First-principles data

r2SCAN predicts that the (11-1) surface of CuAlTeS (Cc) (ending in Cu over S, from the bulk band edges) has an electron affinity (EA) of 3.3 eV.
r2SCAN predicts that a dilute Mn solute in DyNi2Ga3 (P6/mmm) (remark: it replaces Ga; 4f moments left out) has a solution enthalpy at the solid solubility limit of 0.30 eV, a volume change of 0.9 Å³ per solute atom and an impurity moment μ_imp of 3.6 μB.
r2SCAN gives a (112)-oriented tetragonal LuTaO4 surface (No. 88) (top layer O, then 2 O, from the bulk band edges) an electron affinity (EA) of 3.1 eV.
DD-RSH-CAM gives the point defect Be_i in tetragonal MgBeS2 (No. 122) (remark: further charges may be stable) an ε(2+/0) − Ev of 3.81 eV and an Ec − ε(2+/0) of 1.19 eV.
r2SCAN gives a (010)-oriented orthorhombic Pb3ZrTi2O9 surface (No. 25) (top layer ZrO2, then PbO, from the bulk band edges) an electron affinity (EA) of 2.7 eV.
r²SCAN with HSE06 band edges gives interstitial H in Sr2Zn2O2SeS (P3m1) an ε(1+/1−) − Ev of 2.30 eV and an Ec − ε(1+/1−) of 0.80 eV.
r²SCAN+rVV10 gives a (10-11)-oriented rhombohedral TlBiTe2 surface (No. 166) (top layer a half layer of Bi, then Te, from the bulk band edges) a VBM depth below vacuum of 4.4 eV.
r2SCAN predicts that triclinic Ba2Ru7O18 (No. 2) has a formation energy per atom of -1.5 eV per atom.
r2SCAN predicts that a statistically disordered mixed crystal of Cu0.5Ag0.5AlS2 (No. 122) has an average nearest-neighbor distance d(Cu–S) of 2.34 Å and an average nearest-neighbor distance d(Ag–S) of 2.53 Å.
r²SCAN with HSE06 band edges predicts that the point defect Ti_i in monoclinic TiSi2O6 (No. 15) (in the growth that favours it most) (remark: further charges may be stable) has a defect formation energy at the valence band maximum (q = +4) of -10.98 eV, a defect formation energy at the valence band maximum (q = +3) of -9.67 eV, a defect formation energy at the valence band maximum (q = +2) of -6.64 eV and a defect formation energy at the valence band maximum (q = +1) of -3.02 eV.
r²SCAN+rVV10 gives a (001)-oriented monoclinic Bi3SbSe3 surface (No. 11) (top layer BiSe2, then 2 Bi, from the bulk band edges) an electron affinity (EA) of 4.5 eV.
r²SCAN+rVV10 with HSE06 band edges predicts that the point defect Ag_Cd in tetragonal Ag2CdSiSe4 (No. 121) (in the growth that favours it most) (remark: further charges may be stable) has a defect formation energy at the valence band maximum (q = -1) of 0.71 eV.
r²SCAN with HSE06 band edges predicts that H vacancy in Ba(OH)Br (Pnma) has a PL band width W(300 K) for electron capture by the 0 state of 0.64 eV.
r²SCAN with HSE06 band edges predicts that the point defect Zr_Sc in tetragonal LiScO2 (No. 141) (remark: further charges may be stable) has a 0–0 transition energy for hole capture starting from charge state 0 of 5.11 eV, a structural relaxation energy after a defect of charge 0 captures a hole of 1.14 eV, an average phonon energy for hole capture in charge state 0 of 67 meV, a lower limit of the Huang-Rhys parameter for hole capture at q = 0 of 17.0, a crossing-point barrier for nonradiative multiphonon hole capture by the center in charge state 0 of 3.44 eV and a luminescence peak if a centre of charge 0 captures a hole radiatively of 3.96 eV.
r2SCAN gives the (001) surface of CoPt (Pmma) (ending in Pt over Co) an outward relaxation of surface Pt atoms relative to the slab center of -0.04 Å.
r²SCAN+rVV10 predicts that monoclinic TiMo2Te6 (No. 12) has a stacking period per layer in the parent crystal of 6.97 Å and a minimum interlayer atom–atom distance of 3.97 Å.
PBE0 gives Sc on Hf's site next to Ti on Hf's site in HfO2 (Pca21) (remark: some electrons of Sc_Hf–Ti_Hf(-6) may be the host's own; Sc_Hf–Ti_Hf(-6) may not be converged) an ε(3−/6−) − Ev of 6.42 eV.
r2SCAN gives a (101)-oriented tetragonal CaCu2Ge2 surface (No. 139) (top layer Ca, then Cu) an E_vac − EF of 2.2 eV.
r²SCAN+U predicts that a (011)-oriented orthorhombic Ti2O3 surface (No. 71) (top layer O, then Ti, O and Ti, from the bulk band edges) has an electron affinity (EA) of 2.9 eV.
r2SCAN gives a statistically disordered mixed crystal of NiAlGa (Ga content 26.7%) (No. 221) a formation energy per atom of -0.6 eV per atom.
r2SCAN predicts that a (101)-oriented tetragonal Hf2Pd surface (No. 139) (top layer Pd, then Hf and, on the other side, top layer Hf, then Hf) has a surface energy averaged over both terminations of 2.15 J/m² and an average isotropic surface stress (positive = tensile) of 1.6 N/m.
r2SCAN predicts that rhombohedral CuGePSe (No. 160) has an atomic volume of 20 Å³ per atom.
r2SCAN predicts that a (101)-oriented tetragonal Zr4NbC5 surface (No. 139) (top layer C, then Nb and, on the other side, top layer Zr, then C, Zr, C, Zr, C and Zr) has a surface energy averaged over both terminations of 3.54 J/m² and an average isotropic surface stress (positive = tensile) of 0.3 N/m.
r2SCAN gives a (11-3)-oriented triclinic Bi6MgNb3O18 surface (No. 1) (top layer a half layer of O, then O) a surface energy averaged over both terminations of 0.71 J/m² and an average isotropic surface stress (positive = tensile) of 0.3 N/m.